Computed values

* HfPd2Ag [P4/mmm, no. 123], (110) slab, 4.8 Å slab: HSE06 (remark: doubtful) WF 4.13 eV
* ordered TiTa0.5Nb1.5 [P-1, no. 2], (010) slab, 5.3 Å slab: r²SCAN WF 3.68 eV
* BaIrGa2 [R-3m], (11-20) surface, 4.3 Å film: HSE12 WF 2.58 eV
* YPd5Al2 [I4/mmm, no. 139], (100) slab, 6.1 Å slab: HSE06 (remark: doubtful) WF 4.13 eV
* PdNi2InSb [P3m1], (11-20) surface, 8.4 Å film: GGA-PBEsol WF 4.68 eV
* Ni2MoGe3 [Pmc21, no. 26], (110) slab, 9.8 Å slab: r²SCAN WF 4.72 eV
* Co2Ag3Cu [P3m1, no. 156], (11-20) slab, 8.1 Å slab: HSE12s (remark: doubtful: the cells may be in different spin or electronic states, so their differences needn't come from the stated change) WF 4.06 eV
* Hf2Nb2CN3 [P2/m, no. 10], (110) slab, 10.7 Å slab: HISS WF 3.74 eV
* NiAuSn4 [P21/c], (001) surface, 13.2 Å film: r²SCAN+rVV10 WF 4.49 eV
* Zr3Au2Zn4 [C2/m, no. 12], (001) slab, 21.0 Å slab: optB88-vdW WF 3.91 eV
* FeCo5 [Cmmm, no. 65], (010) slab, 21.0 Å slab: HISS WF 4.12 eV
* ZrReS4, neutral point defect Re_Zr in a sheet, 36-atom host supercell: r²SCAN WF 5.71 eV